When trigonal TaMoN2 (space group P3m1) is calculated with LAK, the density of states within about 0.2 eV of the Fermi level is 0.533 states/eV per atom. We ran PBE on fluorite-type ScH2 (space group Fm-3m) and found that its density of states within about 0.2 eV of the Fermi level is 0.231 states/eV per atom and its mean Fermi velocity is 5.710 10⁵ m/s.